Simulation summary

We ran MACE-MPA-0 (machine-learned potential) on CdCoAs (P4/nmm) (remark: without LO-TO splitting) and found that its highest phonon wavenumber at q = 0 (without LO–TO splitting) is 212 cm⁻¹.